With r²SCAN, we obtain for ordered SrIn1.5Ga0.5As2 [P3m1, #156] a bulk modulus B0 of 52 GPa.

With r²SCAN, we obtain for Cu2La3O6 [I4/mmm, #139] a ρ_calc of 6.86 g/cc, an E_compound − E_competing phases of 24 meV per atom, a cohesive energy of 6.05 eV/atom and a DOS(EF) of 0.10 per eV per atom.

Calculations on ordered Ta0.5Nb0.5Ni3 [P4/mmm, #123] with r²SCAN yield an average volume per atom of 12.0 A^3/atom.

With DD-r2SCANH with spin-orbit coupling, we obtain for ordered AgGaTe1.5Se0.5 [C2, #5] a DD-r²SCANH Eg(min. direct) − Eg(fundamental) of 0.00 eV.

With r²SCAN, we obtain for Rh3Zn2Al [Cmmm] a bulk modulus B0 of 203 GPa.

Calculations on TlGaAlI3 [P21/m] with HSE06, on the structure from r2SCAN+rVV10 yield an optical dielectric constant ε∞ calculated with HSE06 of 8.01.

With r2SCAN+rVV10, we obtain for S4SiV2 [Fd-3m, #227] a maximum on-site magnetic moment of 2.20 Bohr magnetons, a μ0M of 0.00 T and an energy gain of the FM state over the most stable alternative spin configuration of -195 meV per magnetic atom.

Calculations on a (20-21) slab of B4Mo [P63/mmc, #194] with r²SCAN yield a work function of 5.18 eV.

With HSE06, we obtain for Al2HgS4 [I-4, #82] a total magnetic moment per atom of 0.00 μ_B/atom.

With r2SCAN, from the optical spectrum, we obtain for N5TaY4 [I4/m, #87] an ωp,intra of 4.59 eV.

With r²SCAN, we obtain for AsCdSb [Pna21, #33] a ρ_calc of 5.39 g/cc, an E_compound − E_competing phases of 5 meV per atom and a cohesive energy of 2.27 eV/atom.

With a learned potential, on a structure that the potential relaxed and DFT didn't, we obtain for Pt3SbSc3SiTe [P3m1, #156] a mean atomic volume of the structure optimised with a machine-learned potential and not with DFT of 20.22 A^3/atom, a ΔEf with both energy and relaxation from an ML potential instead of DFT of -1.103 eV/atom and a ML-potential decomposition energy (negative if stable, structure relaxed by the potential and not by DFT) of 156 meV per atom.

With r²SCAN, we obtain for a (10-17) slab of AlCoFe4Si4 [R3m, #160] a γ_surf of 1.98 J m-2.

With r2SCAN+U, we obtain for NiRhTeO6 [P42nm] (remark: the magnetic order is undecided) a maximum on-site magnetic moment of 1.71 Bohr magnetons, a μ0M of 0.36 T and an energy gain of the FM state over the most stable alternative spin configuration of 2 meV per magnetic atom.

With r2SCAN, static, by perturbation theory, we obtain for Be2O7Si2Sr [Pmn21, #31] a maximum static SHG coefficient for parallel polarizations of 0.48 pm/V and a static Kurtz–Perry effective NLO coefficient dKP of 0.37 pm/V.

Calculations on the (100) surface of GaN [Fm-3c] with r²SCAN yield an ionization potential of 5.78 eV. Measurements on GaN (P63mc) find an ionisation energy of 7.5 eV (p-type; sum of electron affinity and band gap).